Simulation summary

r2SCAN gives orthorhombic La-123 a max. atomic moment of 0.43 Bohr magnetons, a μ0M of 0.00 T, a Fermi-level spin polarization magnitude of 0.0 % and a ferromagnetic stabilization energy relative to the lowest competing magnetic order of -28 meV per magnetic atom. PBE predicts that AgPbF8 [#14] has a max. atomic moment of 0.08 Bohr magnetons, a μ0M of 0.01 T, a Fermi-level spin polarization magnitude of 78 % and a ferromagnetic stabilization energy relative to the lowest competing magnetic order of 3 meV per magnetic atom. PBE predicts that rutile palladium(II) fluoride [#136] has a max. atomic moment of 1.11 Bohr magnetons, a μ0M of 0.00 T and a ferromagnetic stabilization energy relative to the lowest competing magnetic order of -141.8 meV per magnetic atom. PBE predicts that GdRh2Be2 [#164] has a max. atomic moment of 6.98 Bohr magnetons, a μ0M of 0.00 T, a Fermi-level spin polarization magnitude of 0.0 % and a ferromagnetic stabilization energy relative to the lowest competing magnetic order of -1 meV per magnetic atom.